DFT-PBEsol run on barium tin lead oxide (Ba₂SnPbO₆) (#225) (remark: doubtful: the cell and its end members may not have kept one structure) finished: energy of mixing from BaSnO3 and BaPbO3 in the Pm-3m structure = 3.150 meV/atom